Computed values

Calculations on InAlSe4 (space group No. 12) with r2SCAN+D3(BJ) (remark: doubtful: the cell and its end members may not have kept one structure) yield a ΔH_mix relative to InSe2 (C2/m) and AlSe2 (C2/m) of 21.77 meV/atom.